With LAK on r²SCAN geometries, we obtain for an H atom (of a hydroxyl; nearest O at 0.999 and 1.70 Å; its O has Ga at 1.87 Å (which has 4 O), In at 2.19 Å (5 O)) at interstitial H (charge +1; as a hydroxyl; nearest metals Ga at 2.4 Å, In at 2.6 Å, Ga at 2.7 Å, Ga at 2.9 Å and Ga at 3.0 Å) in amorphous indium-gallium oxide (1:5 In:Ga) (remark: such values missed their lab check, which had only other elements; a learned potential made the glass) a ²H quadrupolar coupling constant (C_Q) of 0.193 MHz and an asymmetry parameter of the nuclear quadrupole interaction of 0.16. With LDA, we obtain for (Mg, Si)-codoped w-GaN with Mg on 8.33% and Si on 8.33% of cation sites ((0001) film with εxx = εyy = +2% in the film plane, one Ga40Mg4Si4N48 SQS supercell, all dipoles reversed together via the layered hexagonal structure) (remark: not checked against measurements) a transition-state energy for polarization switching, relative to the initial polar state of 435.9 meV per formula unit, an energy offset of the reversed-polarization state from the starting state, without dopant migration of 2.0 meV per formula unit and a Ps along c (ΔP/2) of 129.4 μC/cm². With r²SCAN+rVV10//rev-vdW-DF2, we obtain for CH2C(CH2)N* dissociation to CH2CN* + CH2* on NiAl(100)-Al (remark: the same calculation in rev-vdW-DF2 missed its lab check) an ETS − EIS, with the adsorbed reactant as initial state of 2.62 eV. With rev-vdW-DF2, we obtain for CH3CHOH adsorbed on Ir(111) precovered with 1.9 hfac per nm² (1.61 nm² cell, hfac: hexafluoroacetylacetonate) a minimum bond length from adsorbed-species carbon to surface iridium of 2.12 Å, a minimum bond length from adsorbed-species oxygen to surface iridium of 2.19 Å, a maximum C-H bond length within the adsorbate of 1.10 Å, a d(C–C) in the adsorbate of 1.51 Å, a C–O bond distance in the adsorbate of 1.47 Å and an O–H bond distance in the adsorbate of 1.02 Å. With RPBE on r²SCAN geometries, we obtain for Ta in solid solution in Pd2Si in P-62m (rich limits from the elemental reference phases or the onset of spontaneous vacancy formation, neglecting secondary compound phases) (remark: the same calculation in r2SCAN missed its lab check) an equilibrium activation energy Q for diffusion via Pd vacancies in the Pd-rich limit, measured from its lowest-energy site of 4.23 eV and an equilibrium activation energy Q for diffusion via Pd vacancies in the Si-rich limit, measured from its lowest-energy site of 1.81 eV. Calculations on the reaction of Mo(C6H6)2(g) with 2 SiH2I2(g) to give MoSi2(s), C6H6(g), 3 C2H2(g) and 4 HI(g) with RPBE//rev-vdW-DF2 (remark: this method missed its lab check, putting depositions too far uphill) yield a ZPE-uncorrected reaction energy (electronic energies only) of 5.83 eV, a free energy change of the reaction at 200 °C, 1 bar of each gas of 1.86 eV, a free energy change of the reaction at 300 °C, 1 bar of each gas of 1.12 eV and a free energy change of the reaction at 400 °C, 1 bar of each gas of 0.38 eV. Calculations on As incorporated on the N sublattice next to B incorporated on the Ga sublattice in wurtzite GaN (μ_tot(q = +1) = 1 μB, μ_tot(q = 0) = 0 μB) with HISS (remark: from an extrapolated curve; such barriers missed their lab check, and real ones can be far lower) yield a classical barrier to hole trapping by the defect in charge state 0, from configuration-coordinate curves of 0.02 eV. Calculations on one H2 molecule in vitreous As2Se3 (TS geometry at one supercell's bottleneck, centred 2.39 Å from the nearest atom of the empty host, with a closest H–Se contact of 2.46 Å) with r²SCAN+rVV10 (remark: a learned potential made the glass; a lower path may be missing; the top is approximate, as no saddle converged) yield a net Bader charge on the molecule of -0.03 e, a molecular bond distance d_mol of 0.749 Å, a largest atomic displacement u_max (glass atoms only) of 0.53 Å and a glass deformation energy E_def of 0.21 eV. Calculations on the recoil ejection of Br from the surface of bromine-modified silicon (100) (starting surface: clean, p(2×2) asymmetric dimers, amount added: 8.5 atoms/nm²) (topmost Br, bonded to 1 surface Si atom, initial velocity along the outward normal, 1.18 nm² supercell, T = 0 K) with r²SCAN molecular dynamics (remark: this method missed its lab check on differences between elements' cohesive energies; from the kinematics of one elastic head-on hit from behind, so not a sputtering threshold) yield a kinematic minimum of the He ion energy for producing the threshold recoil of 19.7 eV, a kinematic minimum of the Ne ion energy for producing the threshold recoil of 5.56 eV, a kinematic minimum of the Ar ion energy for producing the threshold recoil of 4.03 eV, a kinematic minimum of the Kr ion energy for producing the threshold recoil of 3.58 eV, a kinematic minimum of the Xe ion energy for producing the threshold recoil of 3.81 eV and a threshold electron energy for knock-on ejection of 117 keV. Calculations on an O atom (of a hydroxyl; neighbours Ga at 2.00 Å (which has 5 O), In at 2.30 Å (6 O), In at 2.50 Å (5 O); H at 0.970 Å; 0.97 Å from the defect) at interstitial H (charge -1; as a hydroxyl; nearest metals Ga at 2.4 Å, In at 2.7 Å, In at 2.8 Å, Ga at 2.8 Å and In at 3.0 Å) in amorphous indium-gallium oxide (2:1 In:Ga) with LAK on r²SCAN geometries (remark: such values missed their lab check; a learned potential made the glass; it may ionize in a larger cell; metals trap two of the electrons, and in HSE06 such forms are almost never as stable as charge +1) yield an electric quadrupole coupling constant C_Q of the O-17 nucleus of -7.19 MHz and an asymmetry parameter of the nuclear quadrupole interaction of 0.27. Calculations on the reaction TiBr4* + SiCl3* → TiBr3* + SiBrCl3* on Si-terminated TiSi(210) (axes b < c < a) with harmonic transition-state theory on rev-vdW-DF2 (remark: this method missed its lab check on barriers; only an estimate, as no saddle converged) yield a log10 of the forward rate constant in s⁻¹ at 200 °C, per site at unit coverages of -3.0, a log10 of the forward rate constant in s⁻¹ at 300 °C, per site at unit coverages of 0.0, a log10 of the forward rate constant in s⁻¹ at 400 °C, per site at unit coverages of 2.1 and a lg(k_rev/s⁻¹) at 300 °C, site-normalised, unit coverages of 13.1. Calculations on the band of the bend of OH bonded to Hf and two La (the 3rd highest in wavenumber of 4 such; one mode per cell) at the reacting site after the step O-HfCl3* + H2O → O-HfCl2(OH)* + HCl (earlier: HfCl4 binds at O-H and loses Cl as HCl) on hydroxylated hexagonal La2O3(0001) at a coverage of 10.0 OH per nm² (cell covering 1.2 square nanometres) with PBEsol (remark: such values missed their lab check in r2SCAN+rVV10; one of several forms of this termination; the product may have lower forms; less sure, as it couples to atoms that were held) yield a ν̃_harm of 899 cm^-1. With rev-vdW-DF2, we obtain for Al(C2H5)2(hfac) adsorbed on Al/Cu-terminated η2-CuAl(001) (axes b < c < a) (hfac: hexafluoroacetylacetonate) a minimum bond length from adsorbed-species oxygen to surface aluminum of 1.91 Å, a minimum bond length from adsorbed-species carbon to surface aluminum of 2.21 Å, a maximum Al-C bond length within the adsorbate of 2.00 Å, a longest C-C bond length in the adsorbate of 1.54 Å, a maximum Al-O bond length within the adsorbate of 1.92 Å and a maximum O-C bond length within the adsorbate of 1.47 Å. Calculations on Sc incorporated on the Hf sublattice next to a H interstitial in ordered Hf0.5Zr0.5O2 in Pc (polar orthorhombic phase, Hf and Zr in alternate (001) planes, charge -2, atom: Sc with 7 O at 2.13 to 2.41 Å, part of the defect) with r2SCAN yield a ground-state partial charge on scandium from Bader analysis of 2.12 e. Calculations on a Zn interstitial in cubic diamond (C) (μi = μi(pure element) for every species) with rev-vdW-DF2 with HSE06 band edges (remark: a lower state may be missing; not checked against measurements) yield a formation energy ΔEf with the Fermi level at the center of the bandgap of 18.19 eV and an energetically most favorable charge state, Fermi level halfway between VBM and CBM of 0.00 e. With rev-vdW-DF2, we obtain for the band of the umbrella of CH3 bonded to N (mixed with the antisymmetric deformation of CH3 bonded to Mo and Si; 2 modes per cell) at the reacting site after the step SiMe3(NMe2) → SiMe3* + NMe2* on bare (110)-oriented Mo (cell covering 1.1 square nanometres) (remark: not checked against measurements; the product may have lower forms) an IIR per cell (E ⊥ surface) of 0.4 km/mol. Calculations on an individual Hf atom on the (111) surface of Pt with transition-state theory on RPBE with r²SCAN+rVV10's prefactor (remark: the same calculation in r2SCAN+rVV10 missed its lab check on barriers) yield an adatom hop rate per path along the easy diffusion direction at 25 °C of 2.4e+09 s⁻¹, an adatom hop rate per path along the easy diffusion direction at 100 °C of 9.5e+09 s⁻¹, an adatom hop rate per path along the easy diffusion direction at 250 °C of 4.6e+10 s⁻¹ and an adatom hop rate per path along the easy diffusion direction at 400 °C of 1.1e+11 s⁻¹. Calculations on S incorporated on the O sublattice next to the O vacancy in rutile GeO2 (lowest-energy structure on the migration pathway) with HSE06 (remark: a rival form or path lies close; not checked against measurements) yield a lowest principal value of the elastic dipole tensor for q = +2, EF = E_VBM (positive = expansive) of 18.2 eV, a middle eigenvalue of the elastic dipole tensor, charge state +2, EF at the valence band maximum (positive for lattice expansion) of 23.4 eV and an elastic dipole tensor, max. principal value (q = +2, EF at VBM, > 0 for expansion) of 31.0 eV. With ωB97M-V//ωB97X-D3(BJ), we obtain for the gas-phase dissociation GeCl3(hfac)⁺ → GeCl3 + hfac⁺ (rearranged) (hfac: hexafluoroacetylacetonato) (remark: not checked against measurements) a fragmentation energy at 0 K of 3.11 eV. With PBEsol on HSE06 geometries, we obtain for Cr incorporated on the Ti sublattice in anatase TiO2 in I4_1/amd (charge state +2, S = 1, approximately Cs symmetry) (remark: a lower, rearranged state exists; the ground state is unsure; not a gapped ground state in this method) a total spin-up minus spin-down population of the Cr atoms of 0.95 electrons, a total spin-up minus spin-down population of the O atoms of 1.05 electrons and a total spin-up minus spin-down population of the Ti atoms of 0.01 electrons. Calculations on a CdCl2-on-HfSe2 parallel bilayer in AbC CaB stacking (sites lettered from the bottom, anions in capitals) (bottom-up stacking notation, uppercase anions, strained into a commensurate 1×1 cell) with optB86b-vdW (remark: not checked against measurements; sensitive to the choice of valence shells) yield a ΔE relative to AbC AbC stacking of 67.23 meV per unit cell and an interlayer separation measured between the facing planes of atoms of 3.634 Å. With ωB97M-V/SMD//B3LYP-D4, we obtain for the intermediate state in Ge-Si bond cleavage by F⁻(aq) in SiGe modeled as the cluster GeH2(SiH3)-SiH3 (4 further explicit waters, etchant at 1 mol/L, direct path with no adduct; at this point: with the bond broken and a new group on the center) a central Ge atomic charge (IAO) of 0.66 e and a q_IAO(leaving Si) of -0.29 e. With HSE06, we obtain for Zn_Al point defect close to the interface of amorphous Al2O3 on amorphous InGaZnO4 (4-coordinated site (all O) in amorphous Al2O3, 1.3 Å away from interface 2) (remark: one site in one model; the glass itself may hold the carrier; this method missed its lab check) a thermodynamic transition level ε(0/-1) relative to the valence band maximum of amorphous InGaZnO4 of 0.98 eV, a separation between the amorphous InGaZnO4 conduction-band edge and the 0/-1 trap level, EC − Et of 1.64 eV, a thermodynamic transition level ε(0/-1) relative to the valence band maximum of amorphous Al2O3 of 0.80 eV and a separation between the amorphous Al2O3 conduction-band edge and the 0/-1 trap level, EC − Et of 4.64 eV. With harmonic transition-state theory on optB88-vdW//rev-vdW-DF2, we obtain for CH3OH* → CH3* + OH* on Si/Ti-terminated Ti5Si3(0001) (remark: the same calculation in rev-vdW-DF2 missed its lab check on barriers; the program warned about an electronic state) a log10 k_fwd (s⁻¹) at 200 °C of 6.9, a log10 k_fwd (s⁻¹) at 300 °C of 8.0, a log10 k_fwd (s⁻¹) at 400 °C of 8.8, a lg(k_rev/s⁻¹) at 300 °C, site-normalised, unit coverages of -19.4 and a log10 of the fraction of gas-phase collisions with the surface that lead to reaction at 300 °C of 0.0. With r²SCAN+rVV10, we obtain for a surface Y atom (bonded to 5 O, and to F and O of the adsorbate; 1.6 Å below the adsorbate-free surface's top heavy atom) beside the adsorbed product of the step OH* + CF3COOH → O2CCF3* + H2O on hydroxylated (111)-oriented slab of bixbyite Y2O3 with 3.1 bridged OH groups per nm² (surface coverage 0.52 nm⁻²) (remark: the product may have lower forms) a minimum Y–O bond length of 2.23 Å, a maximum Y–O bond length of 2.29 Å, an Y(surface)-F(adsorbate) bond distance of 2.63 Å and an Y(surface)-O(adsorbate) bond distance of 2.63 Å. With r2SCAN, we obtain for an O atom (bonded to 2 In and 2 Ga; to 1 In and 2 Ga without the defect; 3.94 Å from the defect) at an O vacancy (charge +2; the missing O was bonded to 1 In and 2 Ga; nearest metals In at 2.2 Å, Ga at 2.4 Å, Ga at 2.8 Å, In at 2.9 Å and In at 3.4 Å) in amorphous indium-gallium oxide (1:1 In:Ga) (remark: such values missed their lab check; a learned potential made the glass; includes a lasting rearrangement of the glass; the sign means little, as η is near 1) an electric quadrupole coupling constant C_Q of the O-17 nucleus of -2.14 MHz and an asymmetry parameter of the nuclear quadrupole interaction of 0.91. Calculations on a suspended (111)-oriented film, 1.55 nm in thickness, of NiSi2 in Fm-3m (15 atomic planes, Si termination top and bottom, bulk-truncated d12(Si–Ni) = 0.78 Å, 300 K, I ∥ [1-21]) with PBEsol on rescaled r²SCAN geometries (remark: not checked against measurements) yield a relative conductivity σ/σ_bulk (constant-τ approximation, same τ for both) of 0.824. With RPBE molecular dynamics, we obtain for one impact of a neutral 50 eV Ar atom on restructured a-Si3N4 with NH2 and NH (incidence at 55° to the normal, projectile path 1.34 Å from H 2.4 Å under the surface top and 1.36 Å from N 3.0 Å under the surface top, 0 K slab) (remark: not checked against measurements; one trajectory, not a mean; a learned potential made the glass) a final kinetic energy of the scattered Ar atom of 13.54 eV and a final-to-initial energy ratio of scattered Ar of 27.1 %. With LAK on r²SCAN geometries, we obtain for a Zn atom (bonded to 4 O at 1.94 to 2.10 Å) in amorphous gallium-zinc oxide (1:1 Ga:Zn) (sample 7, generated by quenching, no defect introduced) (remark: such values missed their lab check; a learned potential made the glass) a ⁶⁷Zn quadrupolar coupling constant C_Q of 11.7 MHz. Calculations on La on Hf's site next to La on Hf's site in HfSiO4 in I41/amd (charge -1, spin 1/2, about C2h symmetry, nucleus: O with 1 Si at 1.61 Å, 1 Hf at 2.16 Å and 1 La at 2.27 Å, 4.18 Å from the atom with the most spin, mean of 2 alike) with PBEsol on HSE06 geometries (remark: the sign means little, as η is near 1) yield a quadrupolar coupling constant χ of oxygen-17 of -2.32 MHz. Calculations on C incorporated on the N sublattice next to Zr incorporated on the Al sublattice in 2H-AlN (charge -1, spin 1/2, about Cs symmetry, nucleus: N with 3 Al at 1.84 to 1.88 Å and 1 Zr at 2.09 Å, 2.09 Å from the atom with the most spin, mean of 2 alike) with PBEsol on HSE06 geometries yield a quadrupolar coupling constant CQ for nitrogen-14 of -0.91 MHz and a N↑ − N↓ in the atom's Voronoi cell of 0.040 electrons. With r²SCAN with HSE06 band edges, we obtain for Na incorporated on the Al sublattice in luzonite Ga0.75Al0.25As (ordered alloy, elemental reference states for all atomic chemical potentials) (remark: not checked against measurements) a formation energy ΔEf with the Fermi level at the center of the bandgap of 2.38 eV and an energetically most favorable charge state, Fermi level halfway between VBM and CBM of -2 e.